Simulation summary

* δ-Ni<sub>2</sub>Si(100) slab in which one Si atom 3.1 Å below the Ni-terminated surface is replaced by Hf, cell edges b₀ < a₀ < c₀: BEEF-vdW on rescaled rev-vdW-DF2 geometries (remark: the same calculation in rev-vdW-DF2 missed its lab check on pure metals; the clean slab may be magnetic; metastable, as a structure with a displaced host atom lies lower) substitution energy (Hf taken from solid Hf, Si returned to solid Si) 0.91 eV
* F–H bond cleavage in adsorbed HF on Co(0001), leaving F* and H*: rev-vdW-DF2 (remark: this method missed its lab check) activation barrier from the adsorbed reactant 0.47 eV, energy of the transition state relative to the gas-phase reactant 0.30 eV
* clean (111) facet of Cu, reaction OctSH → SH* + C8H17* (OctSH = 1-octanethiol), 10 Pa gas pressure, 1.48 nm² cell: transition-state theory on r2SCAN+rVV10 (remark: this method missed its lab check on sticking probabilities; with estimated vibrations) log10 of the prefactor of the reaction from the adsorbed state in s⁻¹ (250 °C) 13.4, log10 of the rate constant of the reaction from the adsorbed state in s⁻¹ (250 °C) 4.4
* (101) surface of α-cristobalite SiO<sub>2</sub> with a single-silanol density of 4.9 nm⁻², Cl atom (in Cl3HTa; bonded to Ta; Cl-Ta 2.35 Å; one of 2 alike) of the adsorbed product of the step O-TaCl4* + SiH4 → O-TaHCl3* + SiH3Cl (earlier: TaCl5 binds at O-H and loses Cl as HCl), surface coverage 0.61 nm⁻²: PBEsol ΔSCF on r2SCAN+rVV10 geometries (remark: its lab check passed, but had no case like this; the product may have lower forms) core-level Cl 2p3/2 binding energy (from the vacuum level of the adsorbate-free surface, calibrated to one measured line) 204.92 eV
* disordered RuO2 layer on Ru(0001), with 3.8 OH per nm² (a model of ruthenium's native oxide), reaction HfCl4 → HfCl3* + Cl* at a full inhibitor layer of acetic acid (bound by AcOH + OH* → C2H3O2* + H2O; 3.8 per nm²), less one molecule per cell,, 1.57 nm² cell, gas at 10 Pa: transition-state theory on rev-vdW-DF2//r2SCAN+rVV10 (remark: not checked against measurements; its electronic state is in doubt; one patch of a glass that a learned potential made; the product can fall back, so it assumes a further step that takes 1 s; the reference layer relaxed to a lower form; with estimated vibrations) log10 of the net rate per site in s⁻¹, ignoring competing reactions (150 °C) -4.9, log10 of the net rate per site in s⁻¹, ignoring competing reactions (250 °C) -5.5, log10 of the net rate per site in s⁻¹, ignoring competing reactions (350 °C) -7.0
* the gas-phase protolysis MoCl5 + HN(CH3)2 → Mo(N(CH3)2)Cl4 + HCl: transition-state theory with Eckart tunneling on PW6B95-D3(BJ)//ωB97X-D3(BJ) (remark: the same calculation in ωB97M-V missed its lab check on rates) log10 of the rate constant in cm³ molecule⁻¹ s⁻¹ (100 °C, high-pressure limit) -17.9, log10 of the rate constant in cm³ molecule⁻¹ s⁻¹ (200 °C, high-pressure limit) -17.3, log10 of the rate constant in cm³ molecule⁻¹ s⁻¹ (300 °C, high-pressure limit) -16.8, log10 of the rate constant in cm³ molecule⁻¹ s⁻¹ (400 °C, high-pressure limit) -16.5
* diamond cubic Si, C–Sb defect pair (C<sub>i</sub>–Sb<sub>Si</sub>), charge 0, spin 1/2, about Cs symmetry, nucleus: C with 3 Si at 1.77 to 1.80 Å, part of the defect, 1.77 Å from the atom with the most spin: PBEsol on HSE06 geometries net spin on the atom (in its Voronoi cell) 0.008 electrons
* two-atom system of uncharged I and Hf in free space, lowest-energy electronic solution found, interaction potential in units of the bare nucleus–nucleus Coulomb energy: scalar-relativistic r2SCAN (remark: not checked against measurements) screening function (0.9 Å apart) 0.00754, screening function (1 Å apart) 0.00540